Formula  Space group  System  Method  Result
As1 Ga3 N1 P1  P3m1  neutral gallium-site vacancy (VGa) (site 4 of 6), supercell of 36 atoms  optPBE-vdW  largest spin moment on one atom 0.541 μB
Hf3Rh2NiGa2Al  Cm  neutral Hf vacancy (site 2 of 2), 27-atom cell, from the pure elements  PET-OMAD-S (machine-learned potential)  defect formation energy 3.3 eV
Al2 Cu1 Ni1  Fm$\bar{3}$m  (110) surface, 4.1 Å thick layer  HSE06  work function 4.8 eV
scheelite-type calcium wolframate  -  bismuth replacing calcium (BiCa), 12.5% Bi doping  PBEsol  net spin moment of the cell 1 μB; largest spin moment on one atom 0.137 μB